Computed values

Formula	Space group	Functional	Room-temperature resistivity [μΩ cm]
orthorhombic Mo2B3	Imm2	r2SCAN	18.2